Calculated properties

| crystal | space group | system | functional | average nearest-neighbor distance around Zr (CN = 12) [Å] | average nearest-neighbor distance around Hf (CN = 12) [Å] |
|---|---|---|---|---|---|
| MgHfZr | P2<sub>1</sub>/m | periodic 2/2 multilayer | r²SCAN | 3.184 | 3.173 |